DFT results

With r²SCAN+rVV10, we obtain for a substrate-free ZrO2 film with a thickness of 5 cation layers, cut parallel to the (111) plane of the polar Pca21 crystal (polar axis along c, 1×2 cell, OH⁻ added to the positive face and H⁺ to the negative face, 3 of each per 92 Å² cell) (remark: not checked against measurements) an energy of the parent bulk crystal relative to the bulk monoclinic (P21/c) phase of 34.8 meV per cation.

With one-shot HSE06 on r²SCAN+rVV10 orbitals and geometries, we obtain for a free-standing (100) film of 2 cation layers cut from polar orthorhombic (Pca21) HfO2 (polar axis c, bare) (remark: not checked against measurements) an energy of the parent bulk crystal relative to the bulk monoclinic (P21/c) phase of 71.9 meV per cation.